First-principles data

At the r2SCAN shifted to the HSE06 gap level, Sr₃H₅F (Cmcm) shows a calculated optical absorption onset relative to Eg of 1.15 eV, a direct optical absorption onset E_onset at 10 μm⁻¹ of 4.40 eV, an optical absorption coefficient for vertical transitions at a wavelength of 589 nm of 0.00 per μm and a photovoltaic efficiency limit of a 0.5 μm film from direct optical transitions of 3.8 %.

At the r2SCAN shifted to the HSE06 gap level, Ta2RhIrSn2 (Pm) shows a calculated optical absorption onset relative to Eg of 0.60 eV, a direct optical absorption onset E_onset at 10 μm⁻¹ of 2.41 eV, an optical absorption coefficient for vertical transitions at a wavelength of 589 nm of 0.18 per μm and a photovoltaic efficiency limit of a 0.5 μm film from direct optical transitions of 13.6 %.

According to r2SCAN+U shifted to the HSE06 gap, Ac₂NiRhO₆ (P2₁/c) has a calculated optical absorption onset relative to Eg of 0.11 eV, a direct optical absorption onset E_onset at 10 μm⁻¹ of 1.73 eV, an optical absorption coefficient for vertical transitions at a wavelength of 589 nm of 21 per μm and a photovoltaic efficiency limit of a 0.5 μm film from direct optical transitions of 25.0 %.

At the r2SCAN+U+rVV10 shifted to the HSE06 gap level, Fe₂PdBr₆Cl₂ (P-3) shows a calculated optical absorption onset relative to Eg of 0.28 eV, a direct optical absorption onset E_onset at 10 μm⁻¹ of 2.39 eV, an optical absorption coefficient for vertical transitions at a wavelength of 589 nm of 0.00 per μm and a photovoltaic efficiency limit of a 0.5 μm film from direct optical transitions of 13.4 %.

At the r2SCAN shifted to the HSE06 gap level, Cu10Fe2Sb4S13 (I-42m) shows a calculated optical absorption onset relative to Eg of 0.09 eV, a direct optical absorption onset E_onset at 10 μm⁻¹ of 1.54 eV, an optical absorption coefficient for vertical transitions at a wavelength of 589 nm of 35 per μm and a photovoltaic efficiency limit of a 0.5 μm film from direct optical transitions of 29.7 %.

At the r2SCAN+U shifted to the HSE06 gap level, Mn2O(PO4) (P-1) shows a calculated optical absorption onset relative to Eg of 0.03 eV, a direct optical absorption onset E_onset at 10 μm⁻¹ of 2.12 eV, an optical absorption coefficient for vertical transitions at a wavelength of 589 nm of 7.4 per μm and a photovoltaic efficiency limit of a 0.5 μm film from direct optical transitions of 24.5 %.

According to r2SCAN+rVV10 shifted to the HSE06 gap, ordered Cs₂Te₀.₅Se₀.₅ (P4/mmm) has a calculated optical absorption onset relative to Eg of 0.53 eV, a direct optical absorption onset E_onset at 10 μm⁻¹ of 3.47 eV, an optical absorption coefficient for vertical transitions at a wavelength of 589 nm of 0.00 per μm and a photovoltaic efficiency limit of a 0.5 μm film from direct optical transitions of 2.7 %.

At the r2SCAN+rVV10 shifted to the HSE06 gap level, C7H9ClN4O2 (P-1) shows a calculated optical absorption onset relative to Eg of 0.01 eV, a direct optical absorption onset E_onset at 10 μm⁻¹ of 3.15 eV, an optical absorption coefficient for vertical transitions at a wavelength of 589 nm of 0.00 per μm and a photovoltaic efficiency limit of a 0.5 μm film from direct optical transitions of 3.5 %.